DFT results

## rhombohedral ordered MgSn0.5Ge0.5Se3 (R3)
PET-OMAD-S (machine-learned potential) results
lowest ω_opt(Γ) (< 0 if imaginary): 61.70 1/cm